First-principles data

## YScAlN$_3$ in Cm, #8, +2% uniaxial strain along [010]
GGA-PBEsol results
volume: 11 Å³/atom

## Ba2ZrMoO6 in Fm-3m, -3.6% uniaxial strain along [111], other dimensions held
GGA-PBEsol results
average nearest-neighbor distance: 2.157 Å
d$_{min}$(Zr–first shell): 2.078 Å
maximum distance from Zr to its first-shell neighbors: 2.078 Å

## KYZr2O6 in P4/mmm
HSE06@PBE results
calculated energy band gap: 4.6 eV

## Ba2LaSbO6 in R-3, +0.75% shear strain between [1-100] and [11-20]
r²SCAN results
remark: doubtful
electron band mass: 0.65 m0

## Bi$_2$FeAlO$_6$ in R3, #146, -2% biaxial strain in the (0001) plane
GGA-PBEsol results
remark: not the ground state
volume: 12 Å³/atom

## Zn$_2$SSe in P$\bar{4}$m2, #115, +1% biaxial strain in the (001) plane
CHGNet 0.3.0+D3(BJ) (machine-learned potential) results
remark: without LO-TO splitting
maximum zone-center phonon frequency (no LO-TO splitting): 246 cm-1

## Hg4GaVO8 in F222, +3.6% shear strain between [001] and [010]
PBE+D3(BJ) results
calculated energy band gap: 0.8 eV

## Mg$_3$ZnO$_4$ in Pm$\bar{3}$m, #221, at 5 GPa
PBE+D4 results
volume: 9 Å³/atom